Calculated properties

Formula & Space group & Case & Theory & Result \\
\hline
BaCuO2 & P3121 & - & GGA-PBEsol & DOS within ~0.4 eV of E_F 0.593 states/eV per atom; shear modulus (VRH average) 30.08 GPa; VRH Young's modulus 80.63 GPa; second-order elastic constant C11 119.5 GPa; second-order elastic constant C12 63.12 GPa; second-order elastic constant C13 67.50 GPa \\
Pt3Te8 & R-3 & neutral missing Pt atom, 33 atoms per supercell & HSE06 hybrid DFT & DOS within ~0.4 eV of E_F 0.384 states/eV per atom \\
TaPd6Bi & P4/mmm & - & HSE06 hybrid DFT & DOS within ~0.4 eV of E_F 0.436 states/eV per atom \\
MgY3C & Pm-3m & neutral C vacancy, 40-atom cell & HSE06 hybrid DFT & DOS within ~0.4 eV of E_F 0.745 states/eV per atom \\
Ca2Pt4Ga3Al & P-4m2 & neutral missing Ca atom, 30 atoms per supercell & r2SCAN meta-GGA & DOS within ~0.4 eV of E_F 0.391 states/eV per atom \\
Mg3ZnN & Pm-3m & - & MGGAC & DOS within ~0.4 eV of E_F 0.273 states/eV per atom \\
Co2Ni & I41/amd & - & HSE06 hybrid DFT & DOS within ~0.4 eV of E_F 0.393 states/eV per atom; spin polarization around the Fermi energy -44.68 %; largest local spin magnetic moment μ_spin 2.103 μ_B \\
Pt4Cu3Al & C2/m & Co incorporated on the Pt sublattice, 1 of 16 replaced & optPBE-vdW & DOS within ~0.4 eV of E_F 0.508 states/eV per atom; spin polarization around the Fermi energy -19.61 %; net spin magnetisation per cell 1.764 μ_B; largest local spin magnetic moment μ_spin 1.572 μ_B \\